DFT results

Mo1 Nb1 S1 Se3 (Pmm2) by r²SCAN+SOC => density of electronic states g(E) within roughly 0.4 eV on either side of the Fermi level 0.450 states/eV per atom
ordered Ti4Al1.5Ga1.5 (C2/m) by DFT (LDA) => density of electronic states g(E) within roughly 0.4 eV on either side of the Fermi level 0.616 states/eV per atom
beta-ZrSi (Cmcm), Pt substituting for Si, 1 in 12 by DFT-HSE06 => density of electronic states g(E) within roughly 0.4 eV on either side of the Fermi level 0.351 states/eV per atom
VCuGa2 (P4/mmm), neutral Cu vacancy, 32-atom cell by DFT-HSE06 => density of electronic states g(E) within roughly 0.4 eV on either side of the Fermi level 0.257 states/eV per atom
Cr1 Ni1 O4 Zn1 (Imma), nitrogen-on-oxygen substitution (NO) (next to 1 Cr, 2 Ni and 1 Zn), 1/16 substitution by DFT-HSE06 => density of electronic states g(E) within roughly 0.4 eV on either side of the Fermi level 0.013 states/eV per atom, total magnetization of the cell 15 μ_B, largest local magnetic moment (spin contribution) 2.570 μ_B
Pd12 Sc1 Zr3 (P4/mmm), indium-on-palladium substitution (InPd) (site 4 of 5), 1/24 substitution by DFT-PBEsol => density of electronic states g(E) within roughly 0.4 eV on either side of the Fermi level 0.442 states/eV per atom
P2 Pa1 (P4/nmm), neutral vacancy on the phosphorus sublattice (VP) (8-fold site), 24-atom supercell by DFT-HSE06 => density of electronic states g(E) within roughly 0.4 eV on either side of the Fermi level 0.459 states/eV per atom
AgCuAl6 (Fm-3m), Mn substituting for Cu, 1 in 4 by WC => density of electronic states g(E) within roughly 0.4 eV on either side of the Fermi level 0.395 states/eV per atom, total magnetization of the cell 2.776 μ_B, largest local magnetic moment (spin contribution) 2.920 μ_B